First-principles data

| crystal | system | method | remark | result |
|---|---|---|---|---|
| reaction Rh(CH2CHCHCH2)(Cp)* → Rh(CH2CHCHCH2)* + (Cp)* on Rh(111) precovered with 5.7 NH per nm² | 1.57 nm² cell | harmonic transition-state theory on optB88-vdW//rev-vdW-DF2 | the same calculation in rev-vdW-DF2 missed its lab check on clean surfaces' barriers; may be too fast, as any rise to the separated fragments isn't counted | log10(reaction probability per collision from the gas) at 300 °C, site blocking by the layer ignored 0.0 |
| reaction IrCp(CO)2* → IrCp(CO)* + CO* on Ir(211) precovered with 7.7 CO per nm² | 1.82 nm² cell | harmonic transition-state theory on optB88-vdW//rev-vdW-DF2 | the same calculation in rev-vdW-DF2 missed its lab check on clean surfaces' barriers; may be too fast, as any rise to the separated fragments isn't counted | log10(reaction probability per collision from the gas) at 300 °C, site blocking by the layer ignored 0.0 |
| reaction Ru(acac)2(CO)₂* → Ru(acac)2(CO)* + CO* on Ru(0001) predosed with 13.2 Al per nm² | 1.59 nm² cell, acac: acetylacetonate | harmonic transition-state theory on RPBE//rev-vdW-DF2 | the barrier may be far too high, as the path may not begin at the reactant's lowest pose; the surface itself rearranges; the search may have missed a lower arrangement of the layer; may be too fast, as any rise to the separated fragments isn't counted | base-10 logarithm of the reactive sticking coefficient at 300 °C -21.1 |
| the reaction Si3H8* → SiH3SiH2* + SiH3* on Si-terminated TaSi2(10-12) precovered with 7.9 CH3O per nm² | 1.53 nm² cell | harmonic transition-state theory on optB88-vdW//rev-vdW-DF2 | the same calculation in rev-vdW-DF2 missed its lab check on clean surfaces' barriers; the layer has a lower arrangement that the search missed; the surface itself rearranges; counts from the reactant's rearranged layer; the top may be too high, as its layer is in a higher form than the reactant's; the search may have missed a lower arrangement of the layer; may include a further rebuilding of the surface; getting through the layer probably has a higher barrier; only an estimate, as no saddle converged | log10(reaction probability per collision from the gas) at 300 °C, site blocking by the layer ignored -17.8 |
| reaction Ni(CH2CHCH2)(Cp)* → Ni(CH2CHCH)(Cp)* + H* on Ni-terminated δ-Ni2Si(100) (axes b < a < c) precovered with 1.9 CH2CHCH2 per nm² | 1.05 nm² cell | harmonic transition-state theory on RPBE//rev-vdW-DF2 | the layer rearranges into a higher form than its reference, and a lower one may exist; may be too fast, as any rise to the separated fragments isn't counted | log10(reaction probability per collision from the gas) at 300 °C, site blocking by the layer ignored -15.6 |
| elementary step SiHCl₃* → SiCl₃* + H* on the Si termination of tetragonal MoSi₂(112) at 5.6 nm⁻² I precoverage | 1.24 nm² cell | harmonic transition-state theory on rev-vdW-DF2 | this method missed its lab check on clean surfaces' barriers; the barrier may be too high, as the path starts above the reactants' lowest state; the surface itself rearranges; the layer rearranges into a higher form than its reference, and a lower one may exist; the search may have missed a lower arrangement of the layer; may be too fast, as any rise to the separated fragments isn't counted | log10(reaction probability per collision from the gas) at 300 °C, site blocking by the layer ignored -19.3 |
| the reaction CoCl2* → CoCl* + Cl* on Co/Si-terminated CoSi(100) precovered with 13.7 Si per nm² | 1.17 nm² cell | harmonic transition-state theory on r2SCAN+rVV10//rev-vdW-DF2 | the same calculation in rev-vdW-DF2 missed its lab check on clean surfaces' barriers; the saddle has no imaginary mode on a rigid slab; the slab's lower magnetic state isn't used | base-10 logarithm of the reactive sticking coefficient at 300 °C 0.0 |
| reaction Si2Cl6* → 2 SiCl3* on Si-terminated PtSi(011) (axes b < a < c) precovered with 3.8 CH2CHCH2 per nm² | 1.58 nm² cell | harmonic transition-state theory on RPBE//rev-vdW-DF2 | the barrier may be too low, as DFT didn't follow the whole path; DFT didn't follow the whole path; may be too fast, as any rise to the separated fragments isn't counted | log10(reaction probability per collision from the gas) at 300 °C, site blocking by the layer ignored -23.4 |
| reaction Cu(dmap)2* → Cu(dmap)* + dmap* on Al-terminated θ-CuAl2(001) precovered with 2.7 C2H5 per nm² | 1.83 nm² cell, dmap: 1-dimethylamino-2-propoxide | harmonic transition-state theory on RPBE//rev-vdW-DF2 | the saddle has no imaginary mode on a rigid slab; the surface itself rearranges; may be too fast, as any rise to the separated fragments isn't counted | log10(reaction probability per collision from the gas) at 300 °C, site blocking by the layer ignored 0.0 |
| reaction Ni(CH2CHCH2)(Cp)* → Ni(CH2CHCH2)* + (Cp)* on Si-terminated NiSi2(111) precovered with 5.2 CH2CHCH2 per nm² | 1.15 nm² cell | harmonic transition-state theory on r2SCAN+rVV10//rev-vdW-DF2 | the same calculation in rev-vdW-DF2 missed its lab check on clean surfaces' barriers; counts from the reactant's rearranged layer; the top may be too high, as its layer is in a higher form than the reactant's; the search may have missed a lower arrangement of the layer; a lower path may have been missed; only an estimate, as no saddle converged; may be too fast, as any rise to the separated fragments isn't counted | log10(reaction probability per collision from the gas) at 300 °C, site blocking by the layer ignored -38.2 |
| the reaction Rh(CH2CHCH2)(CO)2* → Rh(CH2CHCH)(CO)2* + H* on Si-terminated MnP-type RhSi(011) (axes b < a < c) precovered with 20.2 Rh per nm² | 1.58 nm² cell | harmonic transition-state theory on optB88-vdW//rev-vdW-DF2 | the same calculation in rev-vdW-DF2 missed its lab check on clean surfaces' barriers; the barrier may be too high, as the path starts above the reactants' lowest state; may be too fast, as any rise to the separated fragments isn't counted | base-10 logarithm of the reactive sticking coefficient at 300 °C 0.0 |
| Si₃H₈* → SiH₃SiHSiH₃* + H* on Br-precovered, Si-terminated NbSi₂(10-12) (6.5 Br/nm²) | 1.53 nm² cell | harmonic transition-state theory on rev-vdW-DF2 | this method missed its lab check on clean surfaces' barriers; the surface itself rearranges; the layer rearranges into a higher form than its reference, and a lower one may exist; the barrier may be far too high, as the top wasn't joined to the reactant; getting through the layer probably has a higher barrier; no saddle, as the path falls straight to the products | log10(reaction probability per collision from the gas) at 300 °C, site blocking by the layer ignored -10.2 |